Simulation summary

With r²SCAN+rVV10, we obtain for C10H11CoNO8 [No. 4] a convex hull distance ΔE_hull of 137 meV/atom, a cohesion energy of 5.01 eV per atom and a mass density of 2.06 g/cm3.

Calculations on Ni5Fe7 [No. 65] with r2SCAN meta-GGA (remark: metallic, and in good metals electrons carry most of the heat) yield a B/G ratio of 2.95, a longitudinal sound velocity of 5.72 km s⁻¹, a transverse acoustic velocity of 2.76 km s⁻¹, a Debye-averaged speed of sound of 3.11 km s⁻¹, a Debye characteristic temperature of 410 K and a glass limit of κ_lat of 1.2 W m⁻¹ K⁻¹.